MgZnCdHgTe4 in I-4 / MACE-MPA-0+D3(BJ) (machine-learned potential) / formation energy: -0.40 eV atom⁻¹
Hf4Ni3P8 in P-4m2 / DFT (LDA) (remark: doubtful: it includes the strain energy of another functional's geometry) / formation energy: -1.02 eV atom⁻¹
HfS3SeZr in Cm / TM (remark: doubtful: it includes the strain energy of another functional's geometry) / formation energy: -1.60 eV atom⁻¹
CrFeMo in Cmmm / DFT-PBEsol / formation energy: 0.09 eV atom⁻¹
FN5Y6 in C2/m / AM05 (remark: doubtful: it includes the strain energy of another functional's geometry) / formation energy: -2.14 eV atom⁻¹
AsGa2In4Sb5 in Pmm2 / PET-OMAD-S (machine-learned potential) / formation energy: -0.10 eV atom⁻¹
W3Mo in P4/nmm / WC (remark: doubtful: it includes the strain energy of another functional's geometry) / formation energy: 0.00 eV atom⁻¹
Ga5AlP4Sb2 in Cm / DFT-r2SCAN / formation energy: -0.35 eV atom⁻¹
AsBGa2In3Sb5 in Pmm2 / DFT-r2SCAN / formation energy: -0.06 eV atom⁻¹
Ta3NbPt12 in Fmm2 / PET-OMat-S (machine-learned potential) / formation energy: -0.72 eV atom⁻¹
Hf2PtS6 in C2/m / MACE-MPA-0+D3(BJ) (machine-learned potential) / formation energy: -1.20 eV atom⁻¹
Ca3Sn in P6_3/mmc / mBEEF (remark: doubtful: it includes the strain energy of another functional's geometry) / formation energy: -0.44 eV atom⁻¹